formula & case & theory & remark & segregation energy from a substitutional site in bulk W (negative if bound) [eV] \\
\hline
Al at the bcc W Σ9 (114)[1$\bar{1}$0] symmetric tilt GB & solute on the W site 1.3 Å away from the interface plane, boundary area of 0.85 nm² per solute atom & r2SCAN & this method missed its lab check & -0.11 \\